fcc Al Σ3 (7 7 -11)/(-5 -5 13) [1-10] asymmetric tilt grain boundary by DFT-r2SCAN -> radius of the largest sphere that contains no nucleus 2.16 Å
Σ55 (9-52)[11-2] symmetric tilt grain boundary in bcc Mo by DFT-r2SCAN -> radius of the largest sphere that contains no nucleus 2.19 Å
Σ39 (752)[-111] symmetric tilt grain boundary in bcc Ta by DFT-r2SCAN -> radius of the largest sphere that contains no nucleus 2.05 Å
Σ31 (651)[-111] symmetric tilt grain boundary in diamond-cubic Si by DFT-r2SCAN (remark: may depend on the cell's size) -> radius of the largest sphere that contains no nucleus 2.70 Å
Σ5 (430)/(100)[001] asymmetric tilt grain boundary in fluorite CoSi2 by DFT-r2SCAN (remark: may include another fault beside the boundary; a lower structure may exist) -> radius of the largest sphere that contains no nucleus 2.43 Å
fcc Au Σ3 (771)/(113) [1-10] asymmetric tilt grain boundary by DFT-r2SCAN -> radius of the largest sphere that contains no nucleus 2.21 Å
the Σ53 (6-41)[11-2] symmetric tilt grain boundary in fcc Rh by DFT-r2SCAN -> radius of the largest sphere that contains no nucleus 2.06 Å
Σ17 (334)[1-10] symmetric tilt grain boundary in CsCl-type RhAl by DFT-r2SCAN (remark: a lower structure may exist) -> radius of the largest sphere that contains no nucleus 1.97 Å